DFT results

PET-OMat-S (machine-learned potential) predicts that Si₄GeC₃ (P-43m) has an energy of mixing from SiC and SiGe in the F-43m structure of 379.3 meV/atom. DFT-PBEsol gives Si2GeC (P-4m2) (remark: doubtful: the cell and its end members may not have kept one structure) an energy of mixing from SiC and SiGe in the F-43m structure of 411.3 meV/atom.